Simulation summary

crystal  space group  theory  surface formation energy [J/m^2]
CsCl-type LuCd(210) slab  Pm-3m  r2SCAN meta-GGA  1.3
monoclinic AlB15As8P8(10-1) slab  C2  r2SCAN meta-GGA  1.8